crystal  symmetry  theory  remark  result
PoO2 (110) covered by Bi2S3 (100)  -  r2SCAN+rVV10 with HSE06 band edges  this method missed its lab check  conduction offset (film less substrate) 0.28 eV
Ti3NiIr2GaAl2  Amm2  r²SCAN  -  field gradient Vzz (Ir) 26.5 ×10²¹ V/m²; field gradient's asymmetry (Ir) 0.26